formula & system & method & remark & Bader charge of the attacked C [e] & Bader charge of the double bond's other C [e] & Bader charge of the molecule's N [e] & Bader charge of the transferred H [e] \\
\hline
a-C:H with a hydrogen content of 36 at.% (simulation cell C$_{96}$H$_{54}$) & reaction C=C + NH3 → C(NH2)-CH of one molecule with one C=C bond, at one 1.34 Å bond picked as typical, with the attacked C bonded to 1 H and 2 C, and the double bond's other C to 3 C at angles of 117° and 126° to the bond, with the molecule beside it, before it reacts & r2SCAN+rVV10 & the glass is a bond-switching model & -0.17 & 0.10 & -1.19 & 0.41 \\